DFT results

With r2SCAN+rVV10, we obtain for monoclinic Sc3Se5 (space group No. 12) a formation energy of -1.8 eV per atom.

Calculations on LaAg3Sb2 (space group P-6m2) with r2SCAN+rVV10 yield a formation energy of -0.4 eV per atom.

Calculations on ZrTiVO6 (space group P212121) with r2SCAN+U yield a formation energy of -3.2 eV per atom.

Calculations on YMo5 (space group P6/mmm) with DFT-r2SCAN yield a formation energy of 0.3 eV per atom.

Calculations on ScIrS3 (space group C2/m) with r2SCAN+rVV10 yield a formation energy of -1.3 eV per atom.

Calculations on Mg7B (space group Cmcm) with DFT-r2SCAN yield a formation energy of 0.0 eV per atom.

Calculations on BeGaSiP3 (space group P31) with r2SCAN+rVV10 yield a formation energy of -0.5 eV per atom.

With DFT-r2SCAN, we obtain for monoclinic PdSc2O4 (space group No. 14) a formation energy of -2.9 eV per atom.